formula  system  functional  remark  result
In0.375Ga0.625As0.5625P0.4375/aluminum arsenide, coherently strained to (001)-oriented GaAs  -  HSE06 + SOC  -  CBO (AlAs − In0.375Ga0.625As0.5625P0.4375) 0.191 eV; VBO (In0.375Ga0.625As0.5625P0.4375 − AlAs) 0.459 eV; calculated bandgap of In0.375Ga0.625As0.5625P0.4375 1.321 eV; calculated bandgap of AlAs 1.971 eV
LaPd3(110) grown on rhombohedral barium titanate (11-20)  -  r2SCAN+rVV10  this method failed a lab check: work of separation  work of interfacial separation 1.89 J m⁻²
tungsten disulfide (0001) grown on gadolinium scandate (110)  -  r2SCAN+rVV10  -  work of interfacial separation 0.38 J m⁻²; minimum atom–atom distance between film and substrate 3.04 angstrom; interface dipole potential step ΔV 0.27 eV
amorphous SiO2/predominantly crystalline HfO2 with an oxide layer of 75% thallium and 25% lanthanum  -  r2SCAN with HSE06's opening  a learned potential made the glass  calculated Eg(slab) 3.802 eV
niobium tetratelluride (100) grown on InGaP2(100) [zincblende (110)]  -  r2SCAN+rVV10  -  minimum atom–atom distance between film and substrate 2.50 angstrom; interface dipole potential step ΔV 0.21 eV
cadmium tin phosphide (100)/magnesium germanium phosphide (001) interface  -  hybrid DFT (HSE06)  not checked against measurements  VBO (CdSnP2 − MgGeP2) 0.27 eV; CBO (CdSnP2 − MgGeP2) -0.61 eV
copper dialuminide on boron arsenide (001)  -  DFT (r2SCAN)  -  interfacial energy 0.81 J m⁻²
ScPtSb(110)/RbDyS2(10-14) interface  -  r2SCAN+rVV10 with HSE06 band edges  4f levels left out  VBO (ScPtSb − RbDyS2) 2.23 eV; CBO (ScPtSb − RbDyS2) -0.13 eV
scandium(0001)/ML bismuth oxybromide contact  -  r2SCAN+rVV10 with HSE06 band edges  this method failed a lab check: a barrier's change between two contacts, against spectra  Schottky barrier height for holes 3.891 eV
Au/Os interface  -  DFT (r2SCAN)  -  interfacial energy 1.501 J m⁻²; ideal work of adhesion 2.586 J m⁻²
indium nitride (10-10) grown on nickel chloride (0001)  -  r2SCAN+rVV10  -  work of interfacial separation 0.40 J m⁻²; minimum atom–atom distance between film and substrate 3.05 angstrom; interface dipole potential step ΔV 0.10 eV
zirconium(0001)/ML tin disulfide contact  -  r2SCAN+rVV10  the sheet didn't stay whole  unrelaxed work of adhesion 8.206 J m⁻²; interlayer distance 1.681 angstrom; contact work function 4.370 eV; change in vacuum level upon adsorption of the 2D material 1.833 eV
crystalline NbN on amorphous HfSiO4 with 4.5 O/nm² between them  -  r2SCAN with HSE06 band edges  a learned potential made the glass; doubtful  Schottky barrier height for holes 3.505 eV
PtCoO2(01-12) grown on calcium sulfate (100)  -  r2SCAN+rVV10  -  minimum atom–atom distance between film and substrate 2.00 angstrom; interface dipole potential step ΔV -0.07 eV
S_Si substitutional impurity at the Er3Si5(0001)∥Si(111) interface  1.3 × 10¹⁴ atoms per square centimeter  hybrid DFT (HSE06)  a lone dopant may differ; an idealized interface; the same calculation in r2SCAN failed its lab check  energy on the substitutional site in the interior of Si relative to the main interface site 2.16 eV; dopant energy on the Si lattice site in the third Si atomic layer from the interface, relative to the primary interface site 1.91 eV; solute energy relative to the main interface site (substituted for Si, second atomic layer on the Er3Si5 side) -0.01 eV; E(Si site, bulk Er3Si5) − E(main interface site) -0.62 eV
Al_Si substitutional impurity at the TiSi(010)∥Si(110) interface  1.59 × 10¹⁴ atoms per square centimeter  hybrid DFT (HSE06)  an idealized interface; the same calculation in r2SCAN failed its lab check  ΔSBH for electrons (doped − undoped) 0.16 eV